| Compound | Functional | net change in energy since the start [eV] |
|---|---|---|
| Si: the Si(001) surface with 1 B, 1 P and 1 H added, and 1 Si removed, structure 7ea273 | PBEsol | -0.45 |